DFT results

In2GaBSbP3 (Pmm2)
functional: optB88-vdW
remark: doubtful: it includes the strain energy of another functional's geometry
enthalpy of mixing ΔH_mix from the Pmm2 end members In2GaBSb4 and In2GaBP4: 3.873 meV atom⁻¹